Computed values

When Ga incorporated on the Zn sublattice (GaZn) (site 4 of 5) in ordered Mg0.125Hg0.25Zn0.625S (P3m1) (1-in-15 replacement) is calculated with WC (remark: doubtful: it includes the strain energy of another functional's geometry), the substitution energy is 1.2 eV.
When a (001)-oriented surface of K2TlCl3 (Immm) (20.0 Å thick layer) is calculated with HSE06, the theoretical band gap is 4.6 eV.
When Ni7Zn3 (C2/m) is calculated with GGA-PBEsol, the net spin moment is 0.2 μB per atom.
We ran HSE06 on strontium tellurate (Pbcn) and found that its theoretical band gap is 4.4 eV.
When a sheet of NbWMoSe6 (Cm) (2 layers) is calculated with HSE06+D3(BJ) (remark: doubtful: the average over energy may be far from the value at the Fermi level itself, and can even change the other way), the density of electronic states g(E) within roughly 0.2 eV on either side of the Fermi level is 0.368 states/eV per atom.
When ScNi4As2 (P42/mnm) is calculated with HISS, the theoretical band gap is 0.0 eV.
When Fe incorporated on the Rh sublattice (FeRh) (next to 8 Rh and 4 Ru) in Ru4Rh5 (I4/mmm) (1-in-15 replacement) is calculated with r²SCAN, the substitution energy is 0.2 eV.
When a (11-20)-oriented surface of LaRhGe (P63/mmc) (8.5 Å thick layer) is calculated with HSE06 (remark: doubtful: it includes the strain energy of another functional's geometry), the surface formation energy is 1.2 J/m^2.
When a neutral missing K atom (VK) in potassium tetrafluoroargentate(III) (I4/mcm) (24 atoms/cell) is calculated with GGA-PBEsol, the mean outward NN displacement Δr around the defect is 0.194 angstrom and the maximum host-atom displacement is 0.521 angstrom.
Experiment gives Cs2NaYbCl6 (Fm-3m) a = 10.677 Å (elpasolite (cubic K2NaAlF6 type), powder X-ray diffraction). We ran GGA-PBEsol on elpasolite Cs2NaYbCl6 and found that its a is 10.60 angstrom.
When LaB4C4 (P-6m2) is calculated with WC, the density of electronic states g(E) within roughly 0.4 eV on either side of the Fermi level is 0.337 states/eV per atom.
When the (11-20) surface of Ti2InN (P63/mmc) (6.1 Å film) is calculated with LDA, the work function φ is 3.4 eV.
When a (110) film of Nb2IrPd (about 8 Å thick, with Ti for the outermost Nb) is calculated with GGA-PBEsol, the average nearest-neighbor distance is 2.634 angstrom, the vertical height h between the lowest and highest atoms is 6.023 angstrom and the nearest-neighbor distance between a substituted site and the rest of the film is 2.528 angstrom.
We ran r2SCAN+SOC on Sc6GeSe2S3 (C2/m) and found that its density of electronic states g(E) within roughly 0.4 eV on either side of the Fermi level is 0.447 states/eV per atom.
We ran r²SCAN on a neutral missing Ag atom (VAg) (site 3 of 3) in Mg6Ag5Sn (C2/m) (24 atoms/cell) (remark: doubtful: the result may have an error that comes from the set-up or the analysis) and found that its mean outward NN displacement Δr around the defect is -0.017 angstrom.
We ran WC on the (10-10) surface of Ca3Au2AgIn3 (P-62m) (20.5 Å film) (remark: doubtful: it includes the strain energy of another functional's geometry) and found that its surface formation energy is 1.1 J/m^2.
We ran GGA-PBEsol on Ir2Rh3Pt2 (C2/m) and found that its transverse elastic wave velocity in the polycrystal is 3.030 km/s and its θD^el is 416.1 K.
When CaAuInGa (Cmc21) is calculated with GGA-PBEsol, the density of electronic states g(E) within roughly 0.2 eV on either side of the Fermi level is 0.325 states/eV per atom.
When a (11-20)-oriented surface of ordered BaS0.25Se0.75 (R-3m) (9.2 Å thick layer) is calculated with r2SCAN+D4, the electron affinity (EA) is 1.7 eV.
We ran rev-vdW-DF2 on the (10-10) surface of ZrPdAg (P63/mmc) (12.3 Å film) (remark: doubtful: it includes the strain energy of another functional's geometry) and found that its surface formation energy is 2.0 J/m^2.
We ran r²SCAN on Ge incorporated on the In sublattice (GeIn) (site 1 of 3) in In6AlSb7 (I-4m2) (1-in-12 replacement) and found that its a is 4.592 angstrom, its length of lattice vector c is 45.41 angstrom, its average of the 4 shortest interatomic distances from the doping site is 2.743 angstrom and its relative variation of the volume per atom is -0.366 %.
When In7GaSe8 (Cm) is calculated with r2SCAN+D3(BJ)-ATM, the cell volume per atom is 29 Å3/atom.
We ran HSE06 on Ge2SeTe (P21/m) and found that its theoretical band gap is 0.5 eV.
When Hf4GeSi (P4/mcc) is calculated with TM (remark: doubtful: it includes the strain energy of another functional's geometry), the E_form is -0.8 eV/atom.